Calculated properties

ZnF2 in Fm-3m
functional: revPBE
energy relative to the rutile phase: 161.8 meV atom⁻¹

Tl2MnCoBr6 in P-3m1, +2.25% biaxial strain in the (0001) plane
functional: DFT-PBEsol
net magnetic moment μ: 0.8 μB per atom

ZrTaN2 in P-3m1
functional: DFT (r2SCAN)
E_form: -1.3 eV atom⁻¹

NbWS2Se2, two-dimensional crystal
functional: DFT-PBE
E_vac − EF: 5.6 eV

IrNiO4 in Cmmm
functional: DFT (r2SCAN)
net magnetic moment μ: 0.2 μB per atom

HfVTiO6 in P3m1
functional: DFT-PBEsol
DOS within ~0.2 eV of EF: 0.301 states/eV per atom
DOS spin polarization near EF: 100 %
largest atomic spin magnetic moment: 0.998 μ_B

CsNa3S2 in C2/m
functional: DFT-PBEsol
bulk modulus K: 18 GPa

LiTl3Ga3Bi in P4mm
functional: SevenNet-0 (machine-learned potential)
E_form: -0.1 eV atom⁻¹

Ag3Zn3CdSn in Pmm2
functional: DFT (LDA)
remark: doubtful: it includes the strain energy of another functional's geometry
E_form: 0.1 eV atom⁻¹

moschelite (mercury(I) iodide)
functional: DFT (LDA)
direction-averaged hole mass mh (harmonic mean): 0.357 m0

tin(IV) sulfide, two-dimensional crystal, +1.5% biaxial strain in its plane
functional: DFT (LDA)
remark: without LO-TO splitting
maximum zone-center phonon frequency (no LO-TO splitting): 350 cm-1

YTlS2 in P63/mmc
functional: DFT-PBEsol
remark: without LO-TO splitting
maximum zone-center phonon frequency (no LO-TO splitting): 303 cm-1